Computed values

crystal & space group & case & theory & remark & result \\
\hline
BaMgF4 & Cmcm & holes & HSE06+SOC & The holes are so heavy that they may hop rather than move in bands, which the calculation assumes & Seebeck coefficient S at T = 300 K and doping concentration 1e+18 cm⁻³ 760 μV/K; Seebeck coefficient S at T = 300 K and doping concentration 1e+19 cm⁻³ 563 μV/K; Seebeck coefficient S at T = 300 K and doping concentration 1e+20 cm⁻³ 371 μV/K; Seebeck coefficient S at T = 300 K and doping concentration 1e+21 cm⁻³ 205 μV/K \\
tetragonal Li₂TeO₄ (lithium tellurate) & No. 91 & holes & r2SCAN+SOC & The holes are so heavy that they may hop rather than move in bands, which the calculation assumes & Seebeck coefficient S at T = 300 K and doping concentration 1e+18 cm⁻³ 751 μV/K; Seebeck coefficient S at T = 300 K and doping concentration 1e+19 cm⁻³ 552 μV/K; Seebeck coefficient S at T = 300 K and doping concentration 1e+20 cm⁻³ 355 μV/K; Seebeck coefficient S at T = 300 K and doping concentration 1e+21 cm⁻³ 164 μV/K \\
rhombohedral CaBi₂SnO₆ & No. 146 & holes & HSE06+SOC & The holes are so heavy that they may hop rather than move in bands, which the calculation assumes & Seebeck coefficient S at T = 300 K and doping concentration 1e+18 cm⁻³ 789 μV/K; Seebeck coefficient S at T = 300 K and doping concentration 1e+19 cm⁻³ 590 μV/K; Seebeck coefficient S at T = 300 K and doping concentration 1e+20 cm⁻³ 392 μV/K; Seebeck coefficient S at T = 300 K and doping concentration 1e+21 cm⁻³ 190 μV/K \\
Sr2MgMoO6 & I4/m & holes & HSE06+SOC & - & Seebeck coefficient S at T = 300 K and doping concentration 1e+18 cm⁻³ 735 μV/K; Seebeck coefficient S at T = 300 K and doping concentration 1e+19 cm⁻³ 537 μV/K; Seebeck coefficient S at T = 300 K and doping concentration 1e+20 cm⁻³ 339 μV/K; Seebeck coefficient S at T = 300 K and doping concentration 1e+21 cm⁻³ 146 μV/K \\
delafossite CuRhO2 & R-3m & holes & HSE06+SOC & - & Seebeck coefficient S at T = 300 K and doping concentration 1e+18 cm⁻³ 745 μV/K; Seebeck coefficient S at T = 300 K and doping concentration 1e+19 cm⁻³ 547 μV/K; Seebeck coefficient S at T = 300 K and doping concentration 1e+20 cm⁻³ 349 μV/K; Seebeck coefficient S at T = 300 K and doping concentration 1e+21 cm⁻³ 156 μV/K \\
triclinic DyCuW₂O₈ & No. 2 & free carriers (electrons) & r2SCAN+SOC & The undoped crystal's own electrons and holes change the coefficient by 10 μV/K or more up to 10¹⁸ per cm³ at 900 K, and the second set's often at heavier doping and lower temperature too. Those values hang on the gap, and on giving electrons and holes the same relaxation time. r2SCAN usually makes a gap too narrow. In the DFT code and without spin-orbit coupling, HSE06 gives these bands a gap of 2.37 eV & Seebeck coefficient S at T = 300 K and doping concentration 1e+18 cm⁻³ -627 μV/K; Seebeck coefficient S at T = 300 K and doping concentration 1e+19 cm⁻³ -429 μV/K; Seebeck coefficient S at T = 300 K and doping concentration 1e+20 cm⁻³ -234 μV/K; Seebeck coefficient S at T = 300 K and doping concentration 1e+21 cm⁻³ -75 μV/K \\
GeSbTe3 & R-3 & holes & HSE06+SOC & - & Seebeck coefficient S at T = 300 K and doping concentration 1e+18 cm⁻³ 462 μV/K; Seebeck coefficient S at T = 300 K and doping concentration 1e+19 cm⁻³ 280 μV/K; Seebeck coefficient S at T = 300 K and doping concentration 1e+20 cm⁻³ 125 μV/K; Seebeck coefficient S at T = 300 K and doping concentration 1e+21 cm⁻³ 26 μV/K \\
monoclinic Ca₄Mg[B₄O₆(OH)₆](CO₃)₂ & No. 12 & free carriers (electrons) & HSE06+SOC & - & Seebeck coefficient S at T = 300 K and doping concentration 1e+18 cm⁻³ -556 μV/K; Seebeck coefficient S at T = 300 K and doping concentration 1e+19 cm⁻³ -359 μV/K; Seebeck coefficient S at T = 300 K and doping concentration 1e+20 cm⁻³ -176 μV/K; Seebeck coefficient S at T = 300 K and doping concentration 1e+21 cm⁻³ -32 μV/K \\
MgAl2Si6O16 & P1 & holes & r2SCAN+SOC & The holes are so heavy that they may hop rather than move in bands, which the calculation assumes & Seebeck coefficient S at T = 300 K and doping concentration 1e+18 cm⁻³ 709 μV/K; Seebeck coefficient S at T = 300 K and doping concentration 1e+19 cm⁻³ 511 μV/K; Seebeck coefficient S at T = 300 K and doping concentration 1e+20 cm⁻³ 313 μV/K; Seebeck coefficient S at T = 300 K and doping concentration 1e+21 cm⁻³ 119 μV/K \\
triclinic C₄H₁₄CaN₂O₇ & No. 2 & holes & HSE06+SOC & - & Seebeck coefficient S at T = 300 K and doping concentration 1e+18 cm⁻³ 687 μV/K; Seebeck coefficient S at T = 300 K and doping concentration 1e+19 cm⁻³ 488 μV/K; Seebeck coefficient S at T = 300 K and doping concentration 1e+20 cm⁻³ 292 μV/K; Seebeck coefficient S at T = 300 K and doping concentration 1e+21 cm⁻³ 103 μV/K \\
triclinic Cs₂Hg₃Sn₂S₈ & No. 2 & holes & HSE06+SOC & - & Seebeck coefficient S at T = 300 K and doping concentration 1e+18 cm⁻³ 577 μV/K; Seebeck coefficient S at T = 300 K and doping concentration 1e+19 cm⁻³ 380 μV/K; Seebeck coefficient S at T = 300 K and doping concentration 1e+20 cm⁻³ 194 μV/K; Seebeck coefficient S at T = 300 K and doping concentration 1e+21 cm⁻³ 63 μV/K \\
monoclinic Na₃P₃O₆N₃H₃·H₂O & No. 5 & free carriers (electrons) & r2SCAN+SOC & - & Seebeck coefficient S at T = 300 K and doping concentration 1e+18 cm⁻³ -411 μV/K; Seebeck coefficient S at T = 300 K and doping concentration 1e+19 cm⁻³ -220 μV/K; Seebeck coefficient S at T = 300 K and doping concentration 1e+20 cm⁻³ -72 μV/K \\